Simulation summary

1. La3O3(O2)2 (C2/m): r²SCAN formation energy from the elements -2.8 eV per atom
2. Nb2Rh10PSe (P4/mmm), NM calculation: r²SCAN formation energy from the elements -0.6 eV per atom